Calculated properties

## free-standing (011) slab of polar orthorhombic (Pca21) ZrO₂ with 8 cation layers, polar axis c, 1×2 cell, with 1 × (OH⁻ added on the positive face and H⁺ added on the negative face) per 76 Å² cell
PBEsol on r²SCAN+rVV10 geometries results
remark: not checked against measurements; includes the effect of the field from its faces' net charge
slab energy in excess of the bulk crystal and free H₂O at 0 K, divided by the total area of both surfaces: 1.257 J/m²
energy measured from the monoclinic (P21/c) bulk and a reservoir of free H₂O at 0 K: 423.3 meV per cation

## free-standing (001) slab of polar orthorhombic (Pca21) HfO₂ with 6 cation layers, polar axis c, with 2 NH3 taken up on each face per 26 Å² cell, faces named by its polarization as cut
HSE06 on r²SCAN+rVV10 geometries results
remark: not checked against measurements; the film left that phase as it relaxed, and what it became depends on the search
slab energy in excess of the bulk crystal and free NH₃ at 0 K, divided by the total area of both surfaces: 0.573 J/m²
energy measured from the monoclinic (P21/c) bulk and a reservoir of free NH₃ at 0 K: 228.7 meV per cation

## free-standing (101) slab of polar orthorhombic (Pca21) Hf₀.₅Zr₀.₅O₂ with 8 cation layers, polar axis c, Hf and Zr in alternate planes, with 1 H2O taken up on each face per 37 Å² cell
LDA on r²SCAN+rVV10 geometries results
remark: not checked against measurements; includes the effect of the field from its faces' net charge; it may have no barrier to the lower form; only metastable
slab energy in excess of the bulk crystal and free H₂O at 0 K, divided by the total area of both surfaces: 0.960 J/m²
energy measured from the monoclinic (P21/c) bulk and a reservoir of free H₂O at 0 K: 319.1 meV per cation